* RhCdF<sub>6</sub> [R-3, #148], neutral missing rhodium atom (VRh), simulation box of 32 atoms: r²SCAN mean radial displacement of the defect's first coordination shell (positive outward) 0.441 Å, max. displacement of host atoms 0.454 Å